intermetallic Zr₄GaSn (space group #124); DFT-r2SCAN; interband imaginary permittivity ε″ at 0.5 eV: 46; interband imaginary permittivity ε″ at 0.75 eV: 38; interband imaginary permittivity ε″ at 1 eV: 30; interband imaginary permittivity ε″ at 1.25 eV: 20; interband imaginary permittivity ε″ at 1.5 eV: 18; interband imaginary permittivity ε″ at 2 eV: 17
magnesium orthotellurate (Mg₃TeO₆) (space group #146); r²SCAN shifted to the HSE06 gap; energy at which direct absorption first reaches 1 per micrometre: 5.20 eV; calculated absorption threshold measured from the band-gap energy: 0.16 eV; energy at which direct absorption first reaches 10 per micrometre: 5.76 eV; direct optical absorption coefficient α at λ = 589 nm: 0.00 per μm; theoretical maximum power conversion efficiency of a 0.5 μm thick solar cell from direct absorption: 0.0 %
Rb₃Sc(PO₄)₂ (space group #164); DFT-HSE06; calculated minimum direct band gap: 6.28 eV; calculated band gap with SOC: 6.20 eV
thallium barium uranium selenide TlBaUSe₄ (space group #107); r²SCAN+rVV10 shifted to the HSE06 gap; ordinary-ray index of refraction at a wavelength of 589 nm: 3.94; refractive index along the c axis at 589 nm: 3.33
intermetallic TiTa₂Ir (space group #131); DFT-r2SCAN; g(EF): 0.56 per eV per atom
intermetallic FeIr₃ (space group #12); DFT-r2SCAN; formation energy: -0.1 eV/atom
intermetallic Y₂PdPtIn₄ (space group #38); DFT-r2SCAN; number of 4d electrons per yttrium atom in filled states: 2.0; occupied Y 4d band centre relative to EF: -2.31 eV; number of 4d electrons per palladium atom in filled states: 9.3; occupied Pd 4d band centre relative to EF: -3.40 eV; number of 5d electrons per platinum atom in filled states: 9.0; occupied Pt 5d band centre relative to EF: -3.47 eV
intermetallic Sr₂Rh₂Zn (space group #71); DFT-r2SCAN; number of 4d electrons per rhodium atom in filled states: 8.9; occupied Rh 4d band centre relative to EF: -1.65 eV; number of 3d electrons per zinc atom in filled states: 10; occupied Zn 3d band centre relative to EF: -6.95 eV
magnesium iridium silicide Mg₂Ir₂Si₃ (space group #12); DFT-r2SCAN; Re εr at 633 nm wavelength: -0.45; imaginary part of the dielectric function at 633 nm: 12
lanthanum manganese vanadium oxide La₂MnVO₆ (space group #14); r²SCAN+U; Vzz at the La nucleus: -11.9 ×10²¹ V/m²; asymmetry parameter η of the La EFG tensor: 0.21; absolute value of the nuclear quadrupole coupling constant of lanthanum: 59.1 MHz; highest-frequency La NQR line: 12.6 MHz; Vzz at the Mn nucleus: 1.45 ×10²¹ V/m²; asymmetry parameter η of the Mn EFG tensor: 0.05
scandium ruthenium antimonide Sc₅Ru₆Sb (space group #71); DFT-r2SCAN; interband imaginary permittivity ε″ at 0.5 eV: 104; interband imaginary permittivity ε″ at 0.75 eV: 62; interband imaginary permittivity ε″ at 1 eV: 29; interband imaginary permittivity ε″ at 1.25 eV: 14; interband imaginary permittivity ε″ at 1.5 eV: 8.6; interband imaginary permittivity ε″ at 2 eV: 14
intermetallic LaPt₂Sn₂ (space group #11); DFT-r2SCAN; number of 5s electrons per tin atom in filled states: 1.4; occupied Sn 5s band centre relative to EF: -7.97 eV; number of 5p electrons per tin atom in filled states: 2.7; occupied Sn 5p band centre relative to EF: -3.43 eV